DFT results

bare W(110), F atom (bonded to 2 W of the surface; one of 2 alike) of reacted hexafluorobutadiene (split into 3 × F (on W) and C4F3 (on W)), coverage 0.88 per nm²
functional: r2SCAN ΔSCF on r2SCAN+rVV10 geometries
remark: not checked against measurements; other products may be lower
core-level F 1s binding-energy shift (relative to F bonded to C in gaseous C4F6, a weighted mean over 6 such atoms, after adding the adsorbate-free surface's work function): -5.19 eV
initial-state part of the F 1s shift (relative to F bonded to C in gaseous C4F6, a weighted mean over 6 such atoms, after adding the adsorbate-free surface's work function): -1.28 eV
final-state (screening) part of the F 1s shift (relative to F bonded to C in gaseous C4F6, a weighted mean over 6 such atoms, after adding the adsorbate-free surface's work function): -3.91 eV

chlorine-terminated monoclinic HfO2(-111) with 2.3 terminal and 6.9 bridging Cl atoms per square nanometre, F atom (bonded to 2 Hf of the surface) of reacted HF (split into F (on Hf) and H (on Cl)), coverage 0.76 × 10¹⁴ cm⁻²
functional: HSE06 ΔSCF on r2SCAN+rVV10 geometries
remark: not checked against measurements; other products may be lower
F 1s core-electron binding energy shift (ΔCEBE) relative to F bound to H in an isolated HF molecule: -3.14 eV

hexagonal La2O3 (P-3m1), F on O's site next to Sr on La's site, charge 0, on the O site with 6 La at 2.73 Å, atom: F with 5 La at 2.78 to 2.83 Å, 1 Sr at 2.80 Å and 6 O at 3.06 to 3.15 Å, part of the defect
functional: r2SCAN ΔSCF
remark: such values missed their lab check, which had only other elements
F 1s core-level shift with respect to F_O in the +1 charge state: -0.16 eV
initial-state contribution to the F 1s core-level shift relative to substitutional F on the O site in charge state +1: -0.20 eV
final-state component of the F 1s CLS (vs. F_O with q = +1): 0.04 eV

bare NiAl(110), F atom (bonded to Ta; one of 3 alike) of intact adsorbed TaF5, coverage 1.08 per nm²
functional: r2SCAN ΔSCF on r2SCAN+rVV10 geometries
remark: not checked against measurements
ΔE_B(F 1s) + Φ(adsorbate-free surface), relative to the average over 5 F bonded to Ta in gaseous TaF5: -3.38 eV
initial-state part of the F 1s shift (relative to F bonded to Ta in gaseous TaF5, a mean over 5 such atoms, after adding the adsorbate-free surface's work function): -0.66 eV
final-state (screening) part of the F 1s shift (relative to F bonded to Ta in gaseous TaF5, a mean over 5 such atoms, after adding the adsorbate-free surface's work function): -2.72 eV

ZrHfO4 (Pc), F_O-Y_Zr, polar orthorhombic phase, Hf and Zr in alternate (001) planes, charge -2, on the O site with 2 Zr at 2.04 to 2.16 Å and 1 Hf at 2.13 Å, atom: F with 1 Hf at 2.10 Å, 1 Y at 2.19 Å, 1 Zr at 2.32 Å and 5 O at 2.46 to 2.69 Å, part of the defect
functional: PBEsol ΔSCF on r2SCAN geometries
remark: such values missed their lab check, which had only other elements
F 1s core-level shift with respect to F_O in the +1 charge state: -0.70 eV

Si(100)-(2×1) slab with one OH at the same end of every dimer in a row and one H at the opposite end, F atom (bonded to Ta; F-Ta 1.90 Å; one of 4 alike) of intact adsorbed TaF5, coverage 0.85 × 10¹⁴ cm⁻²
functional: r2SCAN ΔSCF on r2SCAN+rVV10 geometries
remark: not checked against measurements; the surface is metastable, as it has a lower form
core-level F 1s binding-energy shift relative to F bonded to Ta in gaseous TaF5, a mean over 5 such atoms: -3.24 eV
F 1s CLS, initial-state component, relative to F bonded to Ta in TaF5(g), 5-atom mean: -1.43 eV
final-state effect on the F 1s BE shift, referenced to F bonded to Ta in the gas-phase TaF5 molecule (average of 5 such atoms): -1.81 eV

hydroxylated anatase TiO2(001), with 4.7 terminal OH per nm², F atom (in F2HOTi; bonded to Ti; accepting an H bond from O; one of 2 alike) of the adsorbed product of the step O-TiF3* + H2O → O-TiF2(OH)* + HF (earlier: TiF4 binds at O-H and loses F as HF), coverage 0.78 per nm²
functional: HSE06 ΔSCF on r2SCAN+rVV10 geometries
remark: not checked against measurements; the real surface's full reconstruction is left out; the product may have lower forms
F 1s core-electron binding energy shift (ΔCEBE) relative to F bound to Ti in an isolated TiF4 molecule: -2.83 eV

clean (10-10)-oriented GaN surface, F atom (bonded to Si, and to Ga of the surface; F-Si 1.76 Å, F-surface Ga 2.04 Å) of intact adsorbed SiF4, coverage 1.01 × 10¹⁴ cm⁻²
functional: r2SCAN ΔSCF on r2SCAN+rVV10 geometries
remark: not checked against measurements; partly dissociated, with a bond stretched by over 18%
F 1s core-electron binding energy shift (ΔCEBE) relative to F bound to Si in an isolated SiF4 molecule: -3.37 eV
initial-state contribution to the F 1s core-level shift relative to F bonded to Si in gas-phase SiF4: -0.74 eV
final-state contribution to the F 1s core-level shift relative to F bonded to Si in gas-phase SiF4: -2.63 eV

pristine β-Si3N4(0001), F atom (in BF2; bonded to B, and to Si of the surface) of reacted BF3 (split into BF2 (on N and Si) and F (on Si)), coverage 0.67 × 10¹⁴ cm⁻²
functional: HSE06 ΔSCF on r2SCAN+rVV10 geometries
remark: not checked against measurements; the surface is metastable, as it has a lower form; other products may be lower
F 1s core-electron binding energy shift (ΔCEBE) relative to F bound to B in an isolated BF3 molecule: -0.14 eV

(101) surface of α-cristobalite SiO2 with Si-CH3 groups at a coverage of 4.9 nm⁻², F atom (in C4F6; bonded to C; F-C 1.31 Å; one of 3 alike) of reacted hexafluorobutadiene (turned into C5H3F6 (with CH3 from the slab, on Si)), coverage 0.61 × 10¹⁴ cm⁻²
functional: HSE06 ΔSCF on r2SCAN+rVV10 geometries
remark: not checked against measurements; other products may be lower
core-level F 1s binding-energy shift relative to F bonded to C in gaseous C4F6, a mean over 6 such atoms: -1.10 eV

pristine β-Ga2O3(010), F atom (in C5HF6O2; bonded to C; F-C 1.33 Å; one of 3 alike) of reacted hexafluoroacetylacetone (enol) (split into C5HF6O2 (on Ga and O) and H (on O)), coverage 0.73 × 10¹⁴ cm⁻²
functional: HSE06 ΔSCF on r2SCAN+rVV10 geometries
remark: not checked against measurements; the surface is metastable, as it has a lower form; other products may be lower
ΔE_B(F 1s) vs. F bonded to C in gas-phase Hhfac, mean of 3 alike atoms: -0.27 eV

clean (100)-oriented TiN surface, F atom (in F4W; bonded to W, and to Ti of the surface; one of 4 alike) of the adsorbed product of the step WF5* → WF4* + F* (earlier: WF6 dissociates at its bond to F), coverage 0.86 × 10¹⁴ cm⁻²
functional: PBEsol ΔSCF on r2SCAN+rVV10 geometries
remark: not checked against measurements; the product may have lower forms
ΔBE(F 1s) vs. F bonded to W in WF6(g) (adsorbate-free surface work function Φ added): -5.27 eV

pristine NiSi(010) in the Pnma setting with b as the smallest lattice parameter, F atom (in F4Ta; bonded to Ta; one of 3 alike) of reacted TaF5 (split into F4Ta (on Si) and F (on Si)), coverage 0.89 × 10¹⁴ cm⁻²
functional: r2SCAN ΔSCF on r2SCAN+rVV10 geometries
remark: not checked against measurements; the thin slab distorts; the surface is metastable, as it has a lower form; other products may be lower
ΔE_B(F 1s) + Φ(adsorbate-free surface), relative to the average over 5 F bonded to Ta in gaseous TaF5: -3.20 eV
initial-state part of the F 1s shift (relative to F bonded to Ta in gaseous TaF5, a mean over 5 such atoms, after adding the adsorbate-free surface's work function): -0.30 eV
final-state (screening) part of the F 1s shift (relative to F bonded to Ta in gaseous TaF5, a mean over 5 such atoms, after adding the adsorbate-free surface's work function): -2.90 eV

O-precovered Ru(0001) (0.25 ML, hcp sites, 2×2), F atom (bonded to C, and to Ru of the surface) of intact adsorbed CF2, coverage 0.99 × 10¹⁴ cm⁻²
functional: r2SCAN ΔSCF on r2SCAN+rVV10 geometries
remark: not checked against measurements; at best metastable, as a reacted form is lower
ΔBE(F 1s) vs. F bonded to C in CF2(g) (adsorbate-free surface work function Φ added): -4.87 eV
F 1s BE shift, initial-state part (adsorbate-free surface WF added, reference: F bonded to C in gas-phase CF2): -0.91 eV
F 1s BE shift due to final-state effects, referenced to F bound to C in CF2 vapor (WF of the adsorbate-free surface added to the BE): -3.96 eV

clean (100)-oriented MgO surface, F atom (bonded to Mo; one of 2 alike) of intact adsorbed MoF6, coverage 0.71 × 10¹⁴ cm⁻²
functional: r2SCAN ΔSCF on r2SCAN+rVV10 geometries
remark: not checked against measurements; a bond of the surface opens; less sure, as electrons probably drifted into a level that the hole pulls down
F 1s core-electron binding energy shift (ΔCEBE) relative to F bound to Mo in an isolated MoF6 molecule: -3.94 eV
final-state contribution to the F 1s core-level shift relative to F bonded to Mo in gas-phase MoF6: -1.72 eV

adsorbate-free (111) surface of CoSi2 with Si/Co/Si as its top three atomic layers, F atom (bonded to Ta, and to Si of the surface; one of 2 alike) of intact adsorbed TaF5, coverage 0.91 × 10¹⁴ cm⁻²
functional: PBEsol ΔSCF on r2SCAN+rVV10 geometries
remark: not checked against measurements; partly dissociated, with a bond stretched by over 18%
ΔE_B(F 1s) + Φ(adsorbate-free surface), relative to the average over 5 F bonded to Ta in gaseous TaF5: -2.39 eV